PBEsol+D3 gives K4H2ClBr (space group P2/m) (+1.5% (001) biaxial strain) a theoretical minimum direct energy gap of 3.765 eV. r²SCAN predicts that the aluminum gallium nitride Al2GaN3 (space group R3) (remark: without LO-TO splitting) has a highest-frequency Γ mode without LO–TO splitting of 727 1/cm. HSE gives intermetallic Sc2FeRuIn2 (space group Amm2) (uniaxial [100] strain of +2.4%) (remark: doubtful: the k-points may have missed a band edge, or a crossing of bands) a theoretical electronic band gap of 0.74 eV. r2SCAN+rVV10 predicts that the yttrium gold oxide Y2AuO2 (space group I4/mmm) has an average volume per atom of 17.6 Å3/atom. GGA-PBEsol predicts that the scandium indium zinc selenide ScInZnSe3 (space group Cmcm) (-1% (010) biaxial strain) has an E_strained − E_unstrained of 1.317 meV per atom and a mean in-plane stress σ_∥ (positive = tensile) of -0.913 GPa. GGA-PBEsol predicts that MgBeSbH (space group P3m1) has a lowest zone-center optical phonon frequency (negative if imaginary) of 107.9 1/cm. r²SCAN predicts that the titanium tungsten silicide TiWSi (space group P4/nmm) has a ΔH_f of -0.43 eV atom⁻¹. TASK gives the tin zinc selenide SnZn4Se5 (space group I-4m2) a hole effective mass m_h* harmonically averaged over directions of 1.005 m_0. r²SCAN predicts that intermetallic Ti2RhNi (space group P4/mmm) (in the Sc2RhNi lattice) (remark: without LO-TO splitting) has a highest-frequency Γ mode without LO–TO splitting of 238 1/cm. r²SCAN gives intermetallic MgScCu (space group Cmcm) a density of electronic states g(E) within roughly 0.2 eV on either side of the Fermi level of 0.652 states/eV per atom, a ħω_p (directional average) of 4.496 eV and a bulk resistivity × MFP, directional mean of 12.15 10⁻¹⁶ Ω m². PET-MAD-S 1.6 (machine-learned potential) predicts that Ti2AgCu (space group P4mm) has a lowest zone-center optical phonon frequency (negative if imaginary) of 145.7 1/cm. r2SCAN+SOC predicts that hexagonal MoP has a density of electronic states g(E) within roughly 0.2 eV on either side of the Fermi level of 0.376 states/eV per atom and an average electron speed at the Fermi level of 6.340 10⁵ m/s. HSE predicts that the zirconium niobium molybdenum nitride ZrNbMoN3 (space group P-3m1) has a theoretical electronic band gap of 0.00 eV. LDA predicts that intermetallic Li2AuCu3 (space group P4/mmm) (remark: doubtful: it includes the strain energy of another functional's geometry) has a ΔH_f of 0.00 eV atom⁻¹. MACE-MPA-0 (machine-learned potential) predicts that intermetallic Mg2NbPd3 (space group P4/mmm) (+2% (100) biaxial strain) (remark: without LO-TO splitting) has a highest-frequency Γ mode without LO–TO splitting of 252 1/cm. LAK predicts that Y2SiSe (space group I4_1/amd) (remark: doubtful: it includes the strain energy of another functional's geometry) has a ΔH_f of -1.42 eV atom⁻¹. r²SCAN predicts that intermetallic TiAgGa2 (space group P4/mmm) has a ΔH_f of -0.29 eV atom⁻¹. GGA-PBEsol predicts that Cu4SnGeS6 (space group Cm) (+2% (100) biaxial strain) has a lowest zone-center optical phonon frequency (negative if imaginary) of 61.80 1/cm. GGA-PBEsol predicts that the rhenium titanium molybdenum sulfide ReTiMoS6 (space group P3m1) has a total magnetic moment per atom of 0.00 μB per atom. optB88-vdW predicts that the hafnium zirconium vanadium germanide HfZrV2Ge2 (space group I4mm) has a density of electronic states g(E) within roughly 0.2 eV on either side of the Fermi level of 0.549 states/eV per atom. MACE-MPA-0 (machine-learned potential) predicts that Na2TiTeO6 (space group R3) has an average volume per atom of 12.9 Å3/atom. r²SCAN predicts that CaZn2Si2 (space group I4/mmm) has a density of electronic states g(E) within roughly 0.2 eV on either side of the Fermi level of 0.170 states/eV per atom. Stillinger-Weber (force field) gives Cd6ZnS2Se5 (space group R3m) an elastic stiffness c44 of 29.31 GPa, a VRH Poisson's ratio of 0.258, a v_L (polycrystal) of 4.320 km s⁻¹, a v_t (polycrystal) of 2.466 km s⁻¹ and a Debye temperature from elastic constants of 275.1 K. r2SCAN+SOC predicts that B19 VPt (space group Pmma) has a ΔH_f of -0.60 eV atom⁻¹.